DFT results

When Li3LaBi2 (P-3m1) is calculated with HSE06 with spin-orbit coupling, the E<sub>inv</sub> (HSE06, negative for inverted bands) is 0.57 eV, the E<sub>g</sub> (HSE06+SOC) is 0.00 eV and the HSE06 topologically non-trivial gap is 0.00 eV. When selenium diiodide (P4<sub>2</sub>/mnm) is calculated with HSE06 with spin-orbit coupling, the E<sub>inv</sub> (HSE06, negative for inverted bands) is 1.97 eV, the E<sub>g</sub> (HSE06+SOC) is 1.36 eV and the HSE06 topologically non-trivial gap is 0.00 eV. We ran HSE06 with spin-orbit coupling on Ca<sub>2</sub>GeLaN (P4/mmm) and found that its E<sub>inv</sub> (HSE06, negative for inverted bands) is -0.92 eV, its E<sub>g</sub> (HSE06+SOC) is 0.00 eV and its HSE06 topologically non-trivial gap is 0.00 eV. When Ag<sub>2</sub>AsBiCa<sub>2</sub> (P2<sub>1</sub>/m) is calculated with HSE06 with spin-orbit coupling, the E<sub>inv</sub> (HSE06, negative for inverted bands) is -0.41 eV.